According to DFT-r2SCAN, the (1 0 0) surface plane of tetragonal EuCo2P2 in #139 (7.6 Å film) has a density of states within about 0.2 eV of the Fermi level of 0.823 states/eV per atom, a spin polarisation near the Fermi level of 58.39 % and a largest spin moment on one atom of 6.852 μB.
At the DFT-PBEsol level, the (1 0 0) surface plane of orthorhombic AgCu6 in #71 (3.9 Å film) shows a density of states within about 0.2 eV of the Fermi level of 0.307 states/eV per atom.
According to DFT-HSE06, the (11-20) surface plane of trigonal AuIn2SnBi in #156 (9.0 Å film) (remark: doubtful) has a density of states within about 0.2 eV of the Fermi level of 0.327 states/eV per atom.
According to HSEsol, a (10-10) film of Zr8NO2 (about 12 Å thick (on the ordered crystal's own axes), with Se for the outermost O) has a density of states within about 0.2 eV of the Fermi level of 0.599 states/eV per atom.
At the DFT-PBEsol level, the (001) surface of V2RhPd2 in I4/mmm (9.4 Å film) shows a density of states within about 0.2 eV of the Fermi level of 0.726 states/eV per atom.
According to optPBE-vdW, the (11-20) surface plane of rhombohedral La2PtAl in #160 (11.3 Å film) has a density of states within about 0.2 eV of the Fermi level of 1.045 states/eV per atom.
According to DFT-r2SCAN, the (0 1 0) surface plane of monoclinic Au6Ag5Sn in #12 (4.4 Å film) (remark: doubtful) has a density of states within about 0.2 eV of the Fermi level of 0.376 states/eV per atom.
At the MS-PBEl level, a (101) film of YNi2Cu4 (about 8 Å thick (on the ordered crystal's own axes)) shows a density of states within about 0.2 eV of the Fermi level of 0.625 states/eV per atom.
According to DFT-PBEsol, the (1 0 0) surface plane of tetragonal ScHfIr2 in #139 (8.8 Å film) (remark: doubtful) has a density of states within about 0.2 eV of the Fermi level of 0.596 states/eV per atom.
At the DFT-HSE06 level, a slab cut parallel to the (001) plane of Ti4Nb2Mo (about 12 Å thick ({11-20} on the underlying hexagonal axes), with V for the outermost Nb) shows a density of states within about 0.2 eV of the Fermi level of 1.042 states/eV per atom.
At the v2-sregTM level, the (100) surface of ZrTiSn in P4/nmm (9.9 Å film) shows a density of states within about 0.2 eV of the Fermi level of 1.345 states/eV per atom.
According to DFT-r2SCAN, the (0001) surface plane of hexagonal Ti4Ir3 in #176 (11.0 Å film) has a density of states within about 0.2 eV of the Fermi level of 0.922 states/eV per atom.
According to BEEF-vdW, tetragonal BaMgAu2Ga in #119 has a density of states within about 0.2 eV of the Fermi level of 0.511 states/eV per atom.
According to r2SCAN+rVV10, the (0001) surface plane of hexagonal NbNi3 in #194 (6.4 Å film) has a density of states within about 0.2 eV of the Fermi level of 0.729 states/eV per atom.
At the DFT-HSE06 level, the (10-10) surface plane of rhombohedral Pt2NiAl4 in #166 (4.8 Å film) shows a density of states within about 0.2 eV of the Fermi level of 0.315 states/eV per atom.
At the BLYP level, a slab cut parallel to the (010) plane of La2C2O (about 9 Å thick (on the ordered crystal's own axes)) shows a density of states within about 0.2 eV of the Fermi level of 0.259 states/eV per atom.